First-principles data

NbSi (space group P213) by rSCAN -> computed band gap 0.0 eV
hexagonal YSi$_2$ by MN12-SX -> computed band gap 0.0 eV [expt.: YSi2 (phase not stated): band gap 0 eV (metallic, no gap)]
AlAgZr (space group Amm2, #38) by DFT-LDA -> computed band gap 0.0 eV
Hg$_2$CdZnSeTe$_3$ (space group Pmm2, #25) by HSE06 hybrid DFT -> computed band gap 0.6 eV